Computed values

GaCrO3 (R-3), temperature: 600
functional: Boltzmann equation in r2SCAN+U
remark: without scattering by spins
mean lattice thermal conductivity in r2SCAN+U at 600 K: 7.71 W/(m K)
lattice thermal conductivity in its worst direction at 600 K by the Boltzmann equation in r2SCAN+U: 7.58 W/(m K)
ratio of the best direction's lattice thermal conductivity to the worst's at 600 K by the Boltzmann equation in r2SCAN+U: 1.05